Relaxed structures from a DFT study of interstitial Ar in Ge4SeS3 (P-1)

They can include metastable forms and reference structures, such as a clean host or a free molecule. Learned potentials proposed many of the starting structures, and made any amorphous part.

A periodic cell (ArGe32S24Se8), relaxed in r2SCAN+rVV10:
65
Lattice="2.3529 -11.3034 -0.0003 -11.5463 -0.0593 -0.0006 -3.515 2.8268 -10.6645" pbc="T T T"
Ge -4.629 -4.613 -9.709
Ge -13.757 -1.77 -9.585
Ge -8.126 -1.757 -9.56
Ge -12.546 -7.46 -9.539
Ge -6.801 -7.507 -9.472
Ge -10.302 -4.709 -9.541
S -12.63 -5.095 -9.35
Ge -11.391 0.958 -9.404
Ge -5.686 1.093 -9.437
S -6.976 -5.07 -9.263
S -4.62 -2.163 -9.322
S -13.791 0.643 -9.183
S -9.144 -7.953 -9.128
S -3.404 -7.822 -9.119
S -10.451 -2.263 -9.117
S -8.067 0.652 -9.088
S -4.188 -4.974 -7.358
S -9.677 -5.113 -7.159
Se -1.827 -1.933 -7.092
Ge -5.24 -1.668 -7.146
Se -6.29 -7.824 -6.969
Se -0.518 -7.84 -7.049
Se -7.589 -2.2 -7.013
S -10.882 0.541 -7.027
S -5.095 0.613 -7.04
Ge -7.317 -4.793 -6.873
Ge -9.591 -7.477 -6.758
Ge -3.786 -7.277 -6.755
Ge -2.625 0.928 -6.788
Ge -10.824 -1.88 -6.743
Ge -8.518 0.951 -6.709
Ar -1.113 -4.903 -6.182
Ge -3.679 -3.187 -5.935
Ge -9.886 -9.583 -4.015
Ge -4.043 -9.557 -4.003
Ge -7.656 -6.783 -3.996
Ge -8.815 -1.208 -3.951
Ge -1.769 -6.847 -3.874
Se -5.099 -6.404 -3.785
Ge -10.943 -3.975 -3.813
Ge -3.004 -1.23 -3.805
Se -12.082 -0.832 -3.758
Se -6.311 -0.778 -3.77
S -1.657 -9.257 -3.658
S -7.501 -9.201 -3.725
Ge -5.185 -3.909 -3.729
Se -10.831 -6.491 -3.627
S -8.566 -3.591 -3.592
S -2.801 -3.597 -3.286
S -4.568 -9.225 -1.661
S 1.248 -9.297 -1.623
S -7.9 -6.4 -1.602
S -9.208 -0.72 -1.614
S -2.247 -6.417 -1.516
S 0.093 -3.534 -1.464
S -3.454 -0.692 -1.512
Ge -6.967 -9.601 -1.372
S -5.727 -3.518 -1.421
Ge -1.139 -9.574 -1.311
Ge -4.634 -6.823 -1.264
Ge -8.117 -4.001 -1.237
Ge -11.574 -1.161 -1.229
Ge -5.85 -1.071 -1.242
Ge -10.188 -6.996 -0.969
Ge -2.287 -4.004 -1.012

A periodic cell (ArGe32S24Se8, charge +2), relaxed in r2SCAN+rVV10:
65
Lattice="2.3529 -11.3034 -0.0003 -11.5463 -0.0593 -0.0006 -3.515 2.8268 -10.6645" pbc="T T T"
Ge -8.242 -1.7 -9.569
Ge -6.975 -7.368 -9.355
Ge -2.297 -1.721 -9.364
Ge -5.805 1.159 -9.415
Ge -4.578 -4.58 -9.311
Ge -11.569 1.142 -9.322
Ge -1.172 -7.4 -9.219
Ge -10.307 -4.526 -9.127
S -8.187 0.703 -9.098
S -9.315 -7.776 -8.97
S -3.575 -7.77 -9.002
S -6.991 -4.974 -9.003
S -4.682 -2.15 -9.005
S -10.55 -2.093 -9.011
S -13.926 0.659 -9.004
S -12.735 -5.004 -8.912
Se -7.524 -2.154 -6.956
Se -6.442 -7.73 -6.863
S -4.072 -4.962 -6.915
S -5.134 0.639 -6.924
S -11.063 0.71 -6.95
Se -0.659 -7.72 -6.76
S -9.822 -4.943 -6.807
Se -1.864 -2.059 -6.835
Ge -3.955 -7.338 -6.671
Ge -10.931 -1.675 -6.678
Ge -9.687 -7.373 -6.578
Ge -7.421 -4.685 -6.622
Ge -1.687 -4.6 -6.587
Ge -4.984 -1.799 -6.64
Ge -8.729 1.086 -6.619
Ge -2.714 1.066 -6.631
Ge -3.659 -9.587 -4.813
Ge -8.733 -1.544 -4.745
Ge -9.868 -9.559 -3.911
S -7.319 -9.345 -3.876
Ge -7.685 -6.792 -3.855
Ge -1.942 -6.739 -3.907
Ge -11.116 -3.88 -3.925
S -1.551 -9.182 -3.782
Ge -5.304 -3.832 -3.833
S -8.652 -3.741 -3.789
Ge -3.112 -1.123 -3.834
Se -11.03 -6.365 -3.657
Se -5.221 -6.359 -3.679
Se -12.158 -0.747 -3.681
Se -6.526 -0.593 -3.675
S -2.92 -3.52 -3.577
Ge -5.853 -10.513 -2.554
S -4.343 -9.201 -1.568
S 1.088 -9.088 -1.603
S -2.36 -6.35 -1.513
S -8.16 -6.267 -1.547
S -5.809 -3.529 -1.451
S -0.006 -3.459 -1.532
S -9.152 -0.957 -1.521
S -3.441 -0.658 -1.457
Ge -1.305 -9.512 -1.364
Ge -8.276 -3.815 -1.372
Ge -4.745 -6.822 -1.183
Ge 1.03 -6.681 -1.184
Ge -2.385 -3.928 -1.247
Ge -11.568 -1.071 -1.186
Ge -5.714 -1.185 -0.775
Ar -7.515 -9.146 -0.719

A periodic cell (ArGe32S24Se8, charge -2), relaxed in r2SCAN+rVV10 with forces of up to 0.12 eV/Å left:
65
Lattice="2.3529 -11.3034 -0.0003 -11.5463 -0.0593 -0.0006 -3.515 2.8268 -10.6645" pbc="T T T"
Ge -1.208 -7.354 -9.555
Ge -6.814 -7.402 -9.403
Ge -2.271 -1.817 -9.371
Ge -11.458 0.974 -9.375
Ge -5.731 1.103 -9.334
Ge -10.386 -4.728 -9.17
Ge -7.971 -1.684 -9.244
S -9.194 -7.898 -9.09
Ge -4.536 -4.65 -9.137
S -13.867 0.552 -9.1
S -3.477 -7.822 -8.994
S -12.793 -5.029 -8.958
S -10.388 -2.254 -8.982
S -4.646 -2.212 -8.969
S -8.116 0.711 -8.957
S -6.925 -5.014 -8.874
Se -0.476 -7.849 -7.107
S -10.971 0.606 -6.982
S -5.144 0.66 -6.995
Se -6.453 -7.776 -6.885
Se -1.758 -2.101 -6.868
S -9.818 -5.096 -6.849
S -4.003 -4.989 -6.754
Se -7.525 -2.144 -6.794
Ge -9.546 -7.531 -6.708
Ge -10.804 -1.784 -6.65
Ge -2.749 0.963 -6.742
Ge -1.65 -4.645 -6.585
Ge -5 -1.727 -6.627
Ge -8.614 1.029 -6.594
Ge -3.921 -7.383 -6.461
Ge -7.432 -4.69 -6.537
Ge -1.758 -6.891 -4.626
Ge -5.456 -3.865 -4.032
Ge -4.218 -9.56 -3.855
Ge -9.926 -9.45 -3.888
Ge -11.253 -3.846 -3.933
Ge -8.948 -1.14 -3.899
Ge -3.304 -0.821 -3.917
Ge -7.599 -6.791 -3.84
Se -10.973 -6.37 -3.762
Se -5.014 -6.416 -3.829
S -3.142 -3.211 -3.822
Se -6.393 -0.844 -3.783
S -1.818 -9.117 -3.704
Se -12.252 -0.667 -3.74
S -7.538 -9.188 -3.591
S -8.885 -3.528 -3.615
Ge -2.73 -5.846 -2.622
S -8.137 -6.364 -1.585
S -5.883 -3.563 -1.645
S -0.301 -3.455 -1.604
S -3.553 -0.772 -1.571
S -4.538 -9.544 -1.546
S 1.063 -9.088 -1.544
Ge -2.813 -3.593 -1.465
S -9.373 -0.774 -1.545
Ge -1.415 -9.358 -1.3
Ge 0.829 -6.69 -1.258
Ge -8.218 -4.01 -1.298
Ge -5.918 -1.076 -1.291
Ge -0.226 -1.058 -1.276
Ge -6.872 -9.656 -1.237
S -1.787 -6.992 -0.985
Ar -5.082 -6.561 -0.696

A periodic cell (ArGe32S24Se8, charge -1, atomic moments summing to 0.6 μB), relaxed in r2SCAN+rVV10 with forces of up to 0.11 eV/Å left:
65
Lattice="2.3529 -11.3034 -0.0003 -11.5463 -0.0593 -0.0006 -3.515 2.8268 -10.6645" pbc="T T T"
Ge -1.24 -7.332 -9.549
Ge -6.826 -7.396 -9.394
Ge -2.293 -1.798 -9.378
Ge -11.454 0.972 -9.344
Ge -5.732 1.109 -9.299
Ge -10.388 -4.719 -9.169
Ge -4.583 -4.631 -9.175
Ge -7.972 -1.69 -9.235
S -9.192 -7.899 -9.051
S -13.866 0.568 -9.064
S -3.498 -7.809 -8.97
S -10.391 -2.247 -8.981
S -4.671 -2.2 -8.997
S -12.806 -5.012 -8.949
S -6.958 -5.009 -8.871
S -8.111 0.707 -8.94
Se -0.477 -7.855 -7.057
S -10.966 0.605 -6.964
S -5.156 0.657 -6.975
Se -6.415 -7.785 -6.872
Se -1.754 -2.116 -6.872
S -9.834 -5.079 -6.841
S -4.05 -4.95 -6.801
Se -7.536 -2.137 -6.782
Ge -9.544 -7.501 -6.671
Ge -10.79 -1.795 -6.65
Ge -2.764 0.938 -6.702
Ge -1.693 -4.625 -6.601
Ge -5.012 -1.736 -6.639
Ge -8.6 1.008 -6.578
Ge -3.95 -7.326 -6.474
Ge -7.444 -4.678 -6.528
Ge -1.648 -6.962 -4.698
Ge -5.489 -3.851 -4.026
Ge -4.213 -9.584 -3.869
Ge -9.914 -9.454 -3.874
Ge -11.251 -3.827 -3.946
S -3.154 -3.229 -3.874
Ge -8.931 -1.127 -3.883
Ge -3.283 -0.833 -3.902
S -1.769 -9.189 -3.78
Ge -7.612 -6.791 -3.823
Se -10.936 -6.354 -3.762
Se -5.013 -6.404 -3.848
Se -6.363 -0.854 -3.765
Se -12.227 -0.667 -3.736
S -7.534 -9.182 -3.578
S -8.89 -3.518 -3.606
Ge -2.752 -5.865 -2.705
S -4.524 -9.533 -1.558
S -8.154 -6.357 -1.565
S -5.908 -3.565 -1.631
S -0.317 -3.429 -1.608
S 1.076 -9.08 -1.517
Ge -2.794 -3.553 -1.52
S -3.48 -0.899 -1.523
S -9.348 -0.773 -1.528
Ge -1.407 -9.378 -1.39
Ge -8.251 -3.993 -1.281
Ge -5.897 -1.115 -1.267
Ge -0.199 -1.033 -1.271
Ge -6.849 -9.652 -1.229
Ge 0.847 -6.685 -1.247
S -1.831 -7.047 -1.066
Ar -5.093 -6.541 -0.706

A periodic cell (ArGe32S24Se8, charge +1, atomic moments summing to 0.7 μB), relaxed in r2SCAN+rVV10 with forces of up to 0.26 eV/Å left:
65
Lattice="2.3529 -11.3034 -0.0003 -11.5463 -0.0593 -0.0006 -3.515 2.8268 -10.6645" pbc="T T T"
Ge -4.636 -4.607 -9.716
Ge -13.77 -1.764 -9.561
Ge -8.138 -1.747 -9.564
Ge -12.537 -7.472 -9.53
Ge -6.798 -7.52 -9.473
Ge -10.279 -4.724 -9.53
Ge -5.727 1.127 -9.464
Ge -11.39 0.96 -9.402
S -12.61 -5.109 -9.344
S -6.959 -5.08 -9.254
S -4.66 -2.141 -9.315
S -13.79 0.635 -9.165
S -9.145 -7.952 -9.124
S -3.402 -7.804 -9.107
S -10.444 -2.277 -9.113
S -8.091 0.653 -9.086
S -4.164 -4.986 -7.327
S -9.657 -5.124 -7.157
Ge -5.237 -1.64 -7.14
S -5.11 0.626 -7.062
Se -6.291 -7.82 -6.963
Se -0.518 -7.831 -7.042
Se -7.56 -2.208 -7.02
Se -1.854 -1.923 -7.034
S -10.9 0.524 -7.027
Ge -7.291 -4.812 -6.864
Ge -9.578 -7.488 -6.752
Ge -2.635 0.949 -6.764
Ge -3.786 -7.311 -6.724
Ge -10.822 -1.894 -6.727
Ge -8.537 0.956 -6.701
Ar -1.108 -4.906 -6.175
Ge -3.704 -3.18 -5.975
Ge -9.873 -9.594 -4.03
Ge -4.045 -9.546 -4.002
Ge -7.669 -6.787 -4.002
Ge -1.753 -6.853 -3.879
Ge -8.821 -1.213 -3.946
Se -5.098 -6.382 -3.793
Ge -10.923 -3.992 -3.819
Ge -5.232 -3.898 -3.762
Ge -3.024 -1.145 -3.821
Se -6.312 -0.773 -3.779
S -7.496 -9.2 -3.735
Se -12.092 -0.843 -3.74
S -1.658 -9.25 -3.639
Se -10.815 -6.507 -3.609
S -8.554 -3.598 -3.578
S -2.842 -3.551 -3.388
S -4.576 -9.206 -1.659
S 1.257 -9.298 -1.633
S -7.886 -6.419 -1.598
S -9.203 -0.725 -1.607
S -2.227 -6.42 -1.51
S 0.105 -3.556 -1.468
S -5.728 -3.52 -1.453
S -3.454 -0.696 -1.508
Ge -6.976 -9.6 -1.378
Ge -1.121 -9.58 -1.297
Ge -4.649 -6.818 -1.269
Ge -5.863 -1.064 -1.25
Ge -8.111 -4.024 -1.226
Ge -11.566 -1.16 -1.215
Ge -2.243 -4.029 -1.095
Ge -10.169 -7.012 -0.958

A periodic cell (ArGe32S24Se8, charge +2), relaxed in r2SCAN+rVV10 with forces of up to 0.12 eV/Å left:
65
Lattice="2.3529 -11.3034 -0.0003 -11.5463 -0.0593 -0.0006 -3.515 2.8268 -10.6645" pbc="T T T"
Ge -1.202 -7.219 -9.679
Ge -5.877 1.109 -9.502
Ge -6.95 -7.29 -9.384
Ge -2.28 -1.745 -9.369
Ge -4.672 -4.562 -9.284
Ge -11.493 1.053 -9.309
Ge -8.025 -1.664 -9.213
S -3.522 -7.782 -9.121
Ge -10.38 -4.625 -9.139
S -9.275 -7.807 -9.012
S -12.813 -4.935 -9.023
S -4.691 -2.162 -9.026
S -13.893 0.625 -9.008
S -8.198 0.753 -8.986
S -7.028 -4.918 -8.938
S -10.434 -2.166 -8.931
Se -0.558 -7.795 -6.991
S -5.12 0.617 -6.983
Se -6.472 -7.723 -6.895
S -4.095 -4.908 -6.923
S -11.066 0.68 -6.92
S -9.869 -4.992 -6.81
Se -7.564 -2.062 -6.756
Se -1.815 -2.075 -6.832
Ge -1.726 -4.57 -6.695
Ge -5.024 -1.831 -6.65
Ge -2.693 0.99 -6.65
Ge -9.6 -7.4 -6.636
Ge -10.836 -1.738 -6.608
Ge -8.699 1.073 -6.646
Ge -4.047 -7.263 -6.508
Ge -7.475 -4.604 -6.549
Ge -3.913 -9.928 -4.955
Ge -1.498 -6.766 -4.835
Se -4.999 -6.528 -3.951
Ge -7.707 -6.771 -3.897
Ge -11.141 -3.867 -3.907
Ge -5.343 -3.819 -3.871
Ge -8.871 -1.054 -3.878
Ge -9.938 -9.563 -3.812
Se -10.792 -6.42 -3.79
Ge -3.073 -1.041 -3.8
Se -6.274 -0.908 -3.795
S -1.969 -9.001 -3.747
S -7.581 -9.15 -3.602
S -8.806 -3.438 -3.595
S -2.996 -3.444 -3.611
Se -12.089 -0.776 -3.641
Ge -3.488 -7.77 -2.545
S -8.198 -6.258 -1.583
S -4.489 -9.465 -1.503
S -2.049 -6.416 -1.532
S -5.894 -3.46 -1.55
S -0.092 -3.515 -1.515
S -9.228 -0.653 -1.489
S 1.204 -9.111 -1.395
S -3.457 -0.756 -1.398
Ge -2.502 -4 -1.257
Ge -8.282 -3.856 -1.258
Ge -6.924 -9.511 -1.238
Ge 0.972 -6.661 -1.245
Ge -11.597 -1.16 -1.181
Ge -5.908 -1.022 -1.246
Ar -5.25 -6.377 -0.745
Ge -1.056 -9.744 -0.612

A periodic cell (ArGe32S24Se8), relaxed in HSE06:
65
Lattice="2.3529 -11.3034 -0.0003 -11.5463 -0.0593 -0.0006 -3.515 2.8268 -10.6645" pbc="T T T"
Ge -4.639 -4.611 -9.689
Ge -10.296 -4.698 -9.552
Ge -13.764 -1.756 -9.58
Ge -8.14 -1.753 -9.553
Ge -12.555 -7.462 -9.543
Ge -6.814 -7.497 -9.464
S -12.617 -5.098 -9.368
Ge -11.396 0.969 -9.405
Ge -5.698 1.107 -9.442
S -6.984 -5.066 -9.27
S -4.622 -2.16 -9.324
S -13.794 0.652 -9.188
S -9.152 -7.946 -9.123
S -3.409 -7.814 -9.107
S -10.458 -2.258 -9.111
S -8.071 0.653 -9.092
S -4.216 -4.969 -7.346
S -9.668 -5.112 -7.186
Ge -5.237 -1.669 -7.158
Se -0.527 -7.855 -7.063
Se -1.83 -1.919 -7.099
S -5.096 0.602 -7.067
Se -6.308 -7.824 -6.97
Se -7.586 -2.191 -7.023
S -10.89 0.553 -7.041
Ge -7.32 -4.794 -6.886
Ge -9.599 -7.472 -6.758
Ge -3.813 -7.274 -6.753
Ge -2.628 0.927 -6.796
Ge -10.83 -1.857 -6.747
Ge -8.531 0.952 -6.721
Ar -1.124 -4.893 -6.18
Ge -3.673 -3.181 -5.941
Ge -9.881 -9.582 -4.004
Ge -4.036 -9.555 -3.996
Ge -7.646 -6.793 -3.988
Ge -1.766 -6.857 -3.867
Ge -8.807 -1.215 -3.948
Se -5.093 -6.406 -3.773
Ge -10.941 -3.973 -3.805
Ge -2.994 -1.242 -3.801
Se -12.07 -0.829 -3.751
Se -6.31 -0.771 -3.751
S -7.504 -9.205 -3.709
Ge -5.176 -3.907 -3.709
S -1.656 -9.262 -3.634
Se -10.825 -6.493 -3.631
S -8.567 -3.595 -3.571
S -2.802 -3.603 -3.289
S -4.566 -9.246 -1.659
S 1.251 -9.304 -1.619
S -7.892 -6.4 -1.601
S -9.191 -0.717 -1.617
S -2.248 -6.422 -1.514
S 0.097 -3.534 -1.459
S -3.441 -0.697 -1.514
Ge -6.959 -9.605 -1.371
S -5.724 -3.53 -1.406
Ge -1.132 -9.584 -1.306
Ge -4.627 -6.846 -1.274
Ge -8.11 -4.005 -1.234
Ge -11.551 -1.165 -1.24
Ge -5.831 -1.087 -1.247
Ge -10.181 -7 -0.993
Ge -2.285 -4.008 -1.025

A periodic cell (ArGe32S24Se8, charge -1, net moment 1 μB), relaxed in HSE06:
65
Lattice="2.3529 -11.3034 -0.0003 -11.5463 -0.0593 -0.0006 -3.515 2.8268 -10.6645" pbc="T T T"
Ge -1.249 -7.321 -9.536
Ge -6.835 -7.398 -9.388
Ge -2.302 -1.795 -9.366
Ge -11.463 0.984 -9.335
Ge -5.74 1.106 -9.301
Ge -10.402 -4.708 -9.162
Ge -4.589 -4.635 -9.17
Ge -7.977 -1.686 -9.225
S -9.195 -7.892 -9.038
S -3.501 -7.816 -8.962
S -10.389 -2.24 -8.961
S -4.669 -2.213 -8.969
S -13.869 0.564 -9.05
S -12.817 -5.008 -8.932
S -6.954 -5.017 -8.851
S -8.119 0.71 -8.923
Se -0.483 -7.854 -7.054
S -10.972 0.613 -6.965
S -5.158 0.656 -6.978
Se -6.419 -7.779 -6.868
Se -1.772 -2.116 -6.867
S -9.836 -5.072 -6.845
S -4.052 -4.944 -6.797
Se -7.559 -2.134 -6.765
Ge -9.552 -7.488 -6.673
Ge -2.774 0.935 -6.702
Ge -1.701 -4.622 -6.597
Ge -10.809 -1.782 -6.65
Ge -5.033 -1.731 -6.631
Ge -8.613 1.013 -6.578
Ge -3.959 -7.32 -6.493
Ge -7.451 -4.679 -6.528
Ge -1.635 -6.992 -4.685
Ge -5.47 -3.838 -4.035
Ge -4.203 -9.579 -3.872
Ge -9.909 -9.473 -3.863
Se -4.993 -6.386 -3.857
Ge -11.234 -3.84 -3.948
S -3.14 -3.228 -3.876
Ge -8.914 -1.142 -3.879
Ge -3.271 -0.841 -3.904
S -1.766 -9.209 -3.78
Ge -7.6 -6.803 -3.833
Se -10.93 -6.372 -3.769
Se -6.347 -0.844 -3.765
Se -12.217 -0.688 -3.745
S -7.532 -9.19 -3.573
S -8.879 -3.529 -3.61
Ge -2.739 -5.857 -2.713
S -5.898 -3.563 -1.652
S -4.533 -9.55 -1.571
S -8.158 -6.336 -1.594
S -0.321 -3.423 -1.638
S 1.065 -9.074 -1.528
Ge -2.788 -3.537 -1.53
S -3.474 -0.893 -1.542
S -9.347 -0.776 -1.541
Ge -1.412 -9.382 -1.396
Ge 0.86 -6.686 -1.252
Ge -8.243 -3.973 -1.281
Ge -5.875 -1.129 -1.273
Ge -0.194 -1.032 -1.279
Ge -6.852 -9.66 -1.23
S -1.829 -7.045 -1.076
Ar -5.084 -6.549 -0.704

A periodic cell (ArGe32S24Se8, charge -2), relaxed in HSE06 with forces of up to 0.13 eV/Å left:
65
Lattice="2.3529 -11.3034 -0.0003 -11.5463 -0.0593 -0.0006 -3.515 2.8268 -10.6645" pbc="T T T"
Ge -1.21 -7.347 -9.552
Ge -6.825 -7.409 -9.395
Ge -2.282 -1.812 -9.357
Ge -11.468 0.982 -9.368
Ge -5.738 1.102 -9.334
Ge -10.402 -4.72 -9.165
Ge -7.98 -1.676 -9.23
S -9.199 -7.896 -9.082
Ge -4.54 -4.654 -9.126
S -13.871 0.55 -9.091
S -3.476 -7.825 -8.994
S -10.389 -2.249 -8.961
S -12.803 -5.028 -8.949
S -4.648 -2.225 -8.941
S -8.122 0.716 -8.942
S -6.92 -5.027 -8.849
Se -0.477 -7.851 -7.118
S -10.975 0.614 -6.987
S -5.144 0.655 -7.001
Se -6.465 -7.772 -6.881
S -9.816 -5.091 -6.857
Se -1.773 -2.104 -6.867
Se -7.545 -2.14 -6.778
Ge -9.556 -7.52 -6.714
S -3.995 -4.989 -6.748
Ge -2.757 0.961 -6.744
Ge -1.648 -4.641 -6.586
Ge -10.821 -1.773 -6.649
Ge -5.016 -1.723 -6.617
Ge -8.626 1.034 -6.595
Ge -3.938 -7.383 -6.482
Ge -7.437 -4.692 -6.534
Ge -1.754 -6.917 -4.623
Ge -5.44 -3.85 -4.04
Ge -4.218 -9.554 -3.86
Ge -9.926 -9.465 -3.883
Ge -7.583 -6.8 -3.852
Ge -11.231 -3.857 -3.932
Ge -8.934 -1.149 -3.894
Ge -3.293 -0.822 -3.925
Se -10.971 -6.385 -3.776
Se -4.988 -6.393 -3.836
S -3.131 -3.205 -3.821
Se -6.382 -0.833 -3.784
S -1.825 -9.129 -3.694
Se -12.242 -0.683 -3.744
S -7.541 -9.194 -3.584
S -8.869 -3.534 -3.615
Ge -2.707 -5.839 -2.623
S -5.882 -3.563 -1.664
S -4.545 -9.561 -1.557
S 1.064 -9.083 -1.552
S -8.138 -6.34 -1.617
S -0.302 -3.455 -1.627
S -9.372 -0.778 -1.554
S -3.553 -0.766 -1.59
Ge -2.805 -3.582 -1.474
Ge -1.41 -9.357 -1.302
Ge 0.84 -6.691 -1.267
Ge -8.221 -3.988 -1.29
Ge -5.907 -1.094 -1.297
Ge -0.218 -1.064 -1.284
Ge -6.873 -9.665 -1.239
S -1.778 -6.99 -0.982
Ar -5.075 -6.564 -0.685

A periodic cell (ArGe32S24Se8, charge +1, net moment 1 μB), relaxed in HSE06:
65
Lattice="2.3529 -11.3034 -0.0003 -11.5463 -0.0593 -0.0006 -3.515 2.8268 -10.6645" pbc="T T T"
Ge -4.655 -4.61 -9.701
Ge -13.78 -1.758 -9.559
Ge -8.146 -1.742 -9.551
Ge -12.552 -7.472 -9.533
Ge -6.815 -7.513 -9.465
Ge -10.275 -4.714 -9.542
Ge -5.74 1.128 -9.46
S -12.597 -5.112 -9.358
Ge -11.398 0.966 -9.406
S -6.972 -5.077 -9.26
S -4.669 -2.142 -9.333
S -13.796 0.634 -9.163
S -9.155 -7.949 -9.117
S -3.416 -7.805 -9.088
S -10.451 -2.269 -9.103
S -8.102 0.658 -9.09
S -4.186 -4.975 -7.316
S -9.659 -5.123 -7.175
Ge -5.262 -1.629 -7.185
S -5.109 0.62 -7.068
Se -6.313 -7.818 -6.962
Se -0.528 -7.837 -7.05
Se -7.573 -2.207 -7.017
Se -1.873 -1.912 -7.036
S -10.913 0.54 -7.038
Ge -7.31 -4.818 -6.877
Ge -9.59 -7.484 -6.751
Ge -2.639 0.962 -6.771
Ge -3.812 -7.313 -6.719
Ge -10.828 -1.866 -6.728
Ge -8.552 0.955 -6.711
Ar -1.11 -4.885 -6.177
Ge -3.721 -3.168 -5.992
Ge -9.862 -9.59 -4.01
Ge -4.03 -9.553 -3.984
Ge -7.653 -6.801 -3.995
Ge -1.737 -6.867 -3.864
Ge -8.803 -1.222 -3.94
Se -5.086 -6.394 -3.791
Ge -10.904 -4 -3.807
Ge -3.003 -1.155 -3.813
Se -6.302 -0.778 -3.765
S -7.49 -9.209 -3.714
Ge -5.204 -3.909 -3.736
Se -12.07 -0.839 -3.74
S -1.651 -9.261 -3.627
Se -10.799 -6.515 -3.62
S -8.539 -3.602 -3.571
S -2.83 -3.554 -3.402
S -4.572 -9.21 -1.655
S 1.263 -9.303 -1.621
S -7.879 -6.423 -1.6
S -9.191 -0.725 -1.612
S -2.23 -6.415 -1.509
S 0.109 -3.555 -1.47
S -3.445 -0.695 -1.511
Ge -6.966 -9.605 -1.37
S -5.728 -3.524 -1.446
Ge -1.114 -9.584 -1.299
Ge -4.641 -6.82 -1.272
Ge -5.845 -1.074 -1.255
Ge -8.104 -4.03 -1.235
Ge -11.549 -1.166 -1.224
Ge -2.241 -4.023 -1.116
Ge -10.158 -7.017 -0.974

A periodic cell (ArGe32S24Se8, charge +2), relaxed in HSE06:
65
Lattice="2.3529 -11.3034 -0.0003 -11.5463 -0.0593 -0.0006 -3.515 2.8268 -10.6645" pbc="T T T"
Ge -1.215 -7.203 -9.658
Ge -5.892 1.11 -9.48
Ge -6.963 -7.293 -9.374
Ge -2.299 -1.729 -9.354
Ge -4.677 -4.549 -9.277
Ge -11.51 1.062 -9.308
Ge -8.042 -1.656 -9.195
S -3.537 -7.774 -9.145
Ge -10.393 -4.624 -9.14
S -9.287 -7.804 -9.008
S -12.825 -4.92 -9.029
S -4.699 -2.154 -9.012
S -13.902 0.634 -8.994
S -8.217 0.764 -8.993
S -7.024 -4.925 -8.924
S -10.44 -2.17 -8.929
Se -0.563 -7.791 -6.983
S -5.12 0.619 -6.962
Se -6.486 -7.721 -6.881
S -4.103 -4.902 -6.918
S -11.066 0.673 -6.933
S -9.865 -4.992 -6.821
Se -1.819 -2.071 -6.83
Ge -1.735 -4.566 -6.708
Se -7.576 -2.07 -6.743
Ge -8.718 1.068 -6.661
Ge -9.602 -7.389 -6.635
Ge -7.477 -4.61 -6.555
Ge -5.044 -1.835 -6.637
Ge -10.839 -1.737 -6.611
Ge -2.704 0.985 -6.641
Ge -4.064 -7.248 -6.506
Ge -3.923 -9.934 -4.932
Ge -1.493 -6.768 -4.804
Se -4.991 -6.522 -3.96
Ge -7.704 -6.787 -3.91
Ge -11.125 -3.87 -3.9
Ge -5.327 -3.806 -3.881
Ge -8.863 -1.064 -3.879
Ge -9.925 -9.568 -3.797
S -1.986 -9.006 -3.753
Se -10.772 -6.427 -3.792
Ge -3.068 -1.051 -3.798
Se -6.266 -0.909 -3.8
S -7.575 -9.155 -3.599
S -8.796 -3.443 -3.595
S -2.988 -3.447 -3.611
Se -12.081 -0.785 -3.649
Ge -3.485 -7.767 -2.551
S -8.195 -6.266 -1.608
S -5.88 -3.451 -1.567
S -4.489 -9.458 -1.511
S -2.041 -6.413 -1.546
S -0.07 -3.52 -1.518
S -9.222 -0.659 -1.497
S 1.225 -9.116 -1.391
S -3.448 -0.769 -1.401
Ge -6.927 -9.518 -1.251
Ge -2.482 -3.996 -1.269
Ge -8.261 -3.864 -1.269
Ge -5.889 -1.024 -1.252
Ge 0.993 -6.67 -1.244
Ge -11.586 -1.165 -1.192
Ar -5.241 -6.371 -0.749
Ge -1.037 -9.757 -0.636

A periodic cell (ArGe32S24Se8), relaxed in DD-RSH-CAM with forces of up to 0.10 eV/Å left:
65
Lattice="2.3529 -11.3034 -0.0003 -11.5463 -0.0593 -0.0006 -3.515 2.8268 -10.6645" pbc="T T T"
Ge -4.638 -4.612 -9.7
Ge -12.558 -7.462 -9.55
Ge -10.295 -4.698 -9.559
Ge -13.762 -1.756 -9.593
Ge -8.141 -1.753 -9.562
Ge -6.815 -7.499 -9.472
S -12.62 -5.096 -9.37
Ge -11.394 0.967 -9.409
Ge -5.695 1.104 -9.448
S -6.985 -5.067 -9.274
S -4.622 -2.16 -9.329
S -13.793 0.653 -9.191
S -9.155 -7.947 -9.126
S -3.412 -7.814 -9.11
S -10.46 -2.258 -9.113
S -8.07 0.656 -9.095
S -4.216 -4.968 -7.35
S -9.668 -5.112 -7.189
Ge -5.244 -1.663 -7.161
Se -0.531 -7.857 -7.064
Se -1.831 -1.921 -7.101
S -5.094 0.61 -7.064
Se -6.308 -7.822 -6.969
Se -7.596 -2.189 -7.021
S -10.89 0.55 -7.04
Ge -7.317 -4.795 -6.883
Ge -9.598 -7.474 -6.755
Ge -2.624 0.921 -6.792
Ge -3.808 -7.273 -6.747
Ge -10.825 -1.861 -6.741
Ge -8.529 0.949 -6.716
Ar -1.121 -4.892 -6.188
Ge -3.675 -3.183 -5.935
Ge -9.884 -9.579 -4.009
Ge -4.037 -9.553 -3.999
Ge -7.65 -6.791 -3.994
Ge -8.811 -1.213 -3.952
Ge -1.768 -6.857 -3.87
Se -5.091 -6.409 -3.775
Ge -10.94 -3.971 -3.803
Ge -2.993 -1.243 -3.803
Se -12.066 -0.829 -3.754
Se -6.309 -0.772 -3.753
S -7.505 -9.205 -3.71
Ge -5.178 -3.908 -3.709
S -1.656 -9.262 -3.635
Se -10.822 -6.496 -3.633
S -8.567 -3.595 -3.569
S -2.801 -3.605 -3.283
S -4.565 -9.248 -1.656
S 1.252 -9.306 -1.615
S -7.889 -6.399 -1.6
S -9.189 -0.717 -1.614
S -2.246 -6.424 -1.51
S 0.098 -3.533 -1.453
S -3.441 -0.698 -1.511
Ge -6.961 -9.603 -1.366
S -5.72 -3.527 -1.401
Ge -1.133 -9.583 -1.301
Ge -4.628 -6.846 -1.264
Ge -8.108 -4.003 -1.227
Ge -11.551 -1.162 -1.23
Ge -5.833 -1.084 -1.237
Ge -10.179 -7.001 -0.984
Ge -2.286 -4.007 -1.015
